Calculated properties

SnGeTe2 [Pnma] / r2SCAN + SOC (remark: The undoped crystal's own electrons and holes change the coefficient by 10 μV/K or more up to 10¹⁸ per cm³ at 300 K, up to 10¹⁹ at 600 K and up to 10²⁰ at 900 K, and the second set's often at heavier doping and lower temperature too. Those values, of which some even have their sign reversed, hang on the gap, and on giving electrons and holes the same relaxation time. r2SCAN usually makes a gap too narrow. HSE06 gives these bands a gap of 0.47 eV) / intrinsic c-axis conductivity normalised by the relaxation time τ at 300 K: 0.036 ×10¹⁸ per Ω m s / intrinsic c-axis conductivity normalised by the relaxation time τ at 600 K: 1.1 ×10¹⁸ per Ω m s / intrinsic c-axis conductivity normalised by the relaxation time τ at 900 K: 4.0 ×10¹⁸ per Ω m s
CsKBiF6 [P-31c, No. 163] / r2SCAN meta-GGA / electron density-of-states effective mass: 12 m_e / CB effective density of states at 300 K: 1e+21 cm⁻³ / energy distance to the next-lowest conduction band with the same spin orientation: 0.00 eV / density-of-states mass md* for holes: 21 m_e / hole effective density of states (Nv) at 300 K: 2.4e+21 cm⁻³
h-Fe7C3 / r2SCAN + SOC / MCA constant: 0.051 MJ/m³ / magnetic anisotropy ΔE: 0.0042 meV per magnetic atom
TaCo2Cu [P4/mmm, No. 123] / r2SCAN + SOC / local orbital moment on Co for spin quantisation along the c axis: 0.030 μ_B / Co orbital moment for magnetization along the a axis: 0.029 μ_B
CuVO4 [Imma, No. 74], at T = 600 K / r2SCAN+rVV10 / lattice thermal conductivity: 4.2 W m-1 K-1 / monoisotopic lattice thermal conductivity: 4.2 W m-1 K-1 / lattice thermal conductivity including grain-boundary scattering (100 nm grains): 3.9 W m-1 K-1 / lattice contribution to the thermal diffusivity: 1.2 mm²/s / heat-capacity-weighted anharmonic linewidth-to-frequency ratio in percent: 7.7 / percentage ratio of third-order to harmonic forces under classical thermal sampling: 22
ordered CdTe0.8Se0.2 [P3m1, No. 156], holes / HSE06 + SOC / highest power factor normalised by the relaxation time at 300 K with a Seebeck coefficient of magnitude no less than 100 microvolts per K: 1.2 ×10¹⁰ W/(m K² s) / highest power factor normalised by the relaxation time at 600 K with a Seebeck coefficient of magnitude no less than 100 microvolts per K: 8.7 ×10¹⁰ W/(m K² s)
Gd2CuO4 [Cmce] / r2SCAN meta-GGA / AFM ordering temperature (TN): 202 K / MFA critical temperature Tc: 412 K / ΘCW: -25 K / magnon bandwidth: 462 meV; vs experimental value: Gd2CuO4 (T', I4/mmm): Néel temperature = 285 K (Cu sublattice ordering, approximate, magnetic susceptibility)
NbIrB3 [Cmcm, No. 63] / r2SCAN meta-GGA / Vzz at the Ir nucleus: -11.1 ×10²¹ V/m² / ηQ(Ir): 0.51
BaMgP2O7 [P21/c], at 300 K / r2SCAN meta-GGA / lattice thermal conductivity: 1.5 W m-1 K-1 / monoisotopic lattice thermal conductivity: 1.5 W m-1 K-1 / lattice contribution to the thermal diffusivity: 0.74 mm²/s / heat-capacity-weighted anharmonic linewidth-to-frequency ratio in percent: 3.0
Hf5PtZn4 [P4/mmm, No. 123] / r2SCAN meta-GGA / Vzz at the Pt nucleus: -17.5 ×10²¹ V/m² / ηQ(Pt): 0.00
ScMnSb2 [P4/nmm, No. 129] / r2SCAN + SOC / MCA constant: 0.23 MJ/m³ / magnetic anisotropy ΔE: 0.13 meV per magnetic atom
ordered W0.25Mo0.75S2 [P-6m2, No. 187] / r2SCAN + SOC (remark: The undoped crystal's own electrons and holes change the coefficient by 10 μV/K or more up to 10¹⁸ per cm³ at 900 K, and the second set's often at heavier doping and lower temperature too. Those values hang on the gap, and on giving electrons and holes the same relaxation time. r2SCAN usually makes a gap too narrow) / Sc (undoped, 600 K): -270 μV/K
Lu2WO6 [P212121, No. 19], W(i) / r2SCAN with HSE06 band edges (remark: further charges may be stable; From another starting structure this defect rearranged the whole cell, so a lower form exists, its energies are upper limits, and its levels may be wrong) / (+1/0) defect level above the top of the valence band: 4.09 eV / (+1/0) defect level below the bottom of the conduction band: 0.88 eV
TiCoNiSn [F-43m] / r2SCAN + SOC / MCA constant: -0.068 MJ/m³ / magnetic anisotropy ΔE: -0.024 meV per magnetic atom
amorphous As16Sb8Se76 / a learned potential (remark: the network and its density may be an artifact of the potential) / mean coordination number ⟨r⟩: 2.253
CaLa2PtAl3Ge2 [Amm2, No. 38] / r2SCAN meta-GGA / Vzz at the Pt nucleus: -3.09 ×10²¹ V/m² / ηQ(Pt): 0.94
MnNi4 [Immm] / r2SCAN + SOC / MCA constant: 0.26 MJ/m³ / magnetic anisotropy ΔE: 0.018 meV per magnetic atom / anisotropy field Ba: 0.48 T / κ (magnetic hardness): 0.42 / theoretical limit of the magnetic energy product (BH)_max: 338 kJ/m³
Ba2CaPd3O6 [Fmmm, No. 69], at T = 300 K / r2SCAN meta-GGA / lattice contribution to the thermal conductivity parallel to a: 2.3 W m-1 K-1 / b-axis lattice thermal conductivity: 0.76 W m-1 K-1 / LTC along the c-axis: 1.4 W m-1 K-1
La3CoGa2 [C2/c] / r2SCAN meta-GGA / La-5d N(EF) per eV per La atom: 0.77 / La-4f N(EF) per eV per La atom: 0.089 / Co-3d N(EF) per eV per Co atom: 0.79 / Ga-4s N(EF) per eV per Ga atom: 0.024 / Ga-4p N(EF) per eV per Ga atom: 0.44
Cs2AcPu3O12 [P-1, No. 2] / r2SCAN meta-GGA / μ0M: 0.11 T
CuAlTe2 [I-42d] / r2SCAN+rVV10 and r2SCAN / effective mass of the hole polaron: 0.54 m_e
Ba6AuP2I3 [C2/m, No. 12] / r2SCAN+rVV10 / Ba-5d N(EF) per eV per Ba atom: 0.14 / Au-5d N(EF) per eV per Au atom: 0.006 / P-3p N(EF) per eV per P atom: 0.026 / I-5p N(EF) per eV per I atom: 0.006
Ga2Cr4O9 [P-3c1] / r2SCAN meta-GGA / AFM ordering temperature (TN): 104 K / MFA critical temperature Tc: 252 K / ΘCW: -169 K
La3BiO3 [C2/m, No. 12] / r2SCAN + SOC (remark: The undoped crystal's own electrons and holes change the coefficient by 10 μV/K or more up to 10¹⁸ per cm³ at 600 K and up to 10¹⁹ at 900 K, and the second set's often at heavier doping and lower temperature too. Those values hang on the gap, and on giving electrons and holes the same relaxation time. r2SCAN usually makes a gap too narrow) / intrinsic electrical conductivity divided by the relaxation time at 300 K: 9.2e-06 ×10¹⁸ per Ω m s